Computed values

| formula | space group | functional | theoretical band gap Eg [eV] | measured |
|---|---|---|---|---|
| BeMn3 | Pm-3n | DFT (PBE) | 0.00 | - |
| BiCs3F6 | Fm-3m | G0W0 with spin-orbit coupling | 6.79 | - |
| HfO2 | Pmn21 | PBE0 | 6.23 | HfO2 (phase not stated): band gap 5.8 eV (approximate value) |
| merwinite (MgCa3Si2O8) | - | hybrid DFT (HSE06) | 6.75 | - |
| AuK2Cs2Sb | P-6m2 | hybrid DFT (HSE06) | 1.23 | - |
| B1 KF | - | hybrid DFT (HSE06) | 8.10 | band gap 10.8 eV |
| SO3I2Cl | P-1 | HSE06+D3 | 1.44 | - |
| SeBr2 | R-3 | hybrid DFT (HSE06) | 2.47 | - |
| AlLiSiC2 | P3m1 | DFT (r2SCAN) | 1.89 | - |
| MgZn(OH)4 | Pm | r²SCAN+D3 | 3.79 | - |
| RbAlS2O8 | P-3m1 | hybrid DFT (HSE06) | 7.68 | - |
| RbCs3O2 | R3m | hybrid DFT (HSE06) | 1.48 | - |